crystal & symmetry & system & theory & remark & result & measured \\
\hline
hexagonal GaLaSi & P-6m2, no. 187 & - & DFT-r2SCAN & - & density 5.829 g/cm³ & - \\
tetragonal Sr2AlNbO6 (strontium aluminum niobate) & I4/m, no. 87 & - & DFT-r2SCAN & doubtful & calculated band gap 3.5 eV & - \\
orthorhombic Ni2Re & Cmcm, no. 63 & - & SevenNet-0 (machine-learned potential) & - & lowest optical phonon at the zone centre (negative if imaginary) 86.51 cm⁻¹ & - \\
B2 PdMn & Pm-3m, no. 221 & -2% biaxial strain in the (110) plane & r2SCAN+rVV10 & not the ground state; doubtful & mean Fermi velocity 6.001 10⁵ m/s & - \\
monoclinic ScYLa2O8 & Cm, no. 8 & - & DFT-PBEsol & - & mean electronic relative permittivity 4.632; long-wavelength refractive index (mean over directions) 2.152 & - \\
tetragonal Cu2AgSbTe4 & I-42m, no. 121 & at 6 GPa & DFT-r2SCAN & - & change in volume -9.097 % & - \\
trigonal K2CsI3 & P-3m1, no. 164 & - & DFT-PBEsol & - & elastic constant C13 9.45 GPa; elastic constant C33 15.90 GPa; elastic constant C44 9.33 GPa; Poisson's ratio (Hill average) 0.292; longitudinal speed of sound in a polycrystal 2.312 km/s; transverse speed of sound in a polycrystal 1.252 km/s & - \\
tetragonal Mo2WTa2 & I4mm, no. 107 & - & DFT-r2SCAN & - & phonon-limited resistivity at 300 K 5 μΩ cm & - \\
rhombohedral Mg4SeTe3 & R3m, no. 160 & -2.4% biaxial strain in the (0001) plane & DFT-r2SCAN & - & lattice constant a 4.370 Å; lattice constant c 44.78 Å; density 3.760 g/cm³; mean distance to the nearest neighbour 2.687 Å; shortest distance from Te to its first shell of neighbours 2.743 Å; longest distance from Te to its first shell of neighbours 2.788 Å & - \\
rhombohedral Sn4PbTe5 & R-3m, no. 166 & - & PET-OMat-S (machine-learned potential) & - & formation energy -0.3 eV/atom & - \\
Nb3W2Mo4 & P-3m1 & - & DFT-HSE06 & - & calculated band gap 0.0 eV & - \\
trigonal Nb2LiNaS4 & P-3m1, no. 164 & - & PBEsol+DMFT & - & largest lasting moment of a d shell in the paramagnet 0.042 μB; largest instantaneous moment of a d shell 1.654 μB & - \\
MgPd2Zn3 & P6/mmm & - & r2SCAN+SOC & - & volume 16 Å³/atom & - \\
tetragonal Sb3Al2N5 & I-4m2, no. 119 & - & PET-OMat-S (machine-learned potential) & - & lowest optical phonon at the zone centre (negative if imaginary) -33.32 cm⁻¹ & - \\
tetragonal InTi3 & I4/mmm, no. 139 & +2% uniaxial strain along [001] & DFT-PBEsol & - & density of states within about 0.2 eV of the Fermi level 0.959 states/eV per atom; mean Fermi velocity 2.430 10⁵ m/s; energy relative to the unstrained cell 2.855 meV/atom; uniaxial stress, positive in tension 2.515 GPa & - \\
orthorhombic GaIn2Sb3 & Cmc21, no. 36 & - & DFT-HSE06 & - & calculated smallest direct gap 0.314 eV & - \\
monoclinic LaAcCs2Se3S & Pm, no. 6 & - & DFT-HSE06 & - & highest zone-centre vibration of the computed cell 198.6 cm⁻¹; energy of mixing from Cs2AcLaS4 and Cs2AcLaSe4 in the P2/m structure 5.382 meV/atom & - \\
Cs2SeI4 & I4/mmm & - & DFT-HSE06 & - & lowest optical phonon at the zone centre (negative if imaginary) 18.25 cm⁻¹ & - \\
orthorhombic Al3Pd6NbTa2 & Cmmm, no. 65 & - & DFT-HSE06 & - & density of states within about 0.4 eV of the Fermi level 0.475 states/eV per atom; highest zone-centre vibration of the computed cell 329.2 cm⁻¹; energy of mixing from NbPd2Al and TaPd2Al in the P4/mmm structure -2.349 meV/atom & - \\
MgGa2 & P-62m & - & DFT-HSE06 & doubtful: it includes the strain energy of another functional's geometry & formation energy 0.0 eV/atom & MgGa2 (phase not stated): formation enthalpy = -27.72 kJ/mol (derived from measured fusion and liquid mixing enthalpies, fusion and mixing calorimetry) \\
K2AgSbO4 & I-4 & -2% biaxial strain in the (001) plane & vdW-DF3-opt2 & - & energy relative to the unstrained cell 3.228 meV/atom; mean in-plane stress, positive in tension -1.244 GPa & - \\
trigonal Fe2SrO6 & P-31m, no. 162 & - & DFT-PBEsol & not the ground state; without LO-TO splitting & highest zone-center phonon frequency 679 cm-1 & - \\
tetragonal SnCuNi2 & I4/mmm, no. 139 & - & DFT-r2SCAN & - & density of states within about 0.2 eV of the Fermi level 0.567 states/eV per atom; mean Fermi velocity 5.281 10⁵ m/s; Drude plasma energy (mean over directions) 6.503 eV; Drude plasma energy (in the basal plane) 5.783 eV; Drude plasma energy (along c) 7.744 eV; resistivity times mean free path, ρλ (mean over directions) 7.478 10⁻¹⁶ Ω m² & - \\
trigonal Bi4Mg5Ca & P-3m1, no. 164 & - & DFT-r2SCAN & - & volume 29 Å³/atom & - \\